Calculated properties

| Formula | System | Theory | Remark | Result |
|---|---|---|---|---|
| a-SiO2 with an OH site density of 4.1 sites/nm² | triisobutylaluminium adsorbed, surface cell area 1.45 nm² | r2SCAN+rVV10 | one patch of a glass that a learned potential made; the slab has a lower form | shortest adsorbate–surface Al–O distance (Al of the adsorbate, O of the surface) 1.99 angstrom; net QTAIM (Bader) charge of the adsorbed species 0.05 e |
| amorphous HfO2 with 6.7 OH per nm² | trimethylaluminium adsorbed, 1.19 nm² cell | r2SCAN+rVV10 | one patch of a glass that a learned potential made | shortest adsorbate–surface Al–O distance (Al of the adsorbate, O of the surface) 1.88 angstrom; shortest adsorbate–surface C–Hf distance (C of the adsorbate, Hf of the surface) 2.78 angstrom; percentage elongation of the most stretched Al-C bond of the adsorbate 4 %; net QTAIM (Bader) charge of the adsorbed species 0.06 e |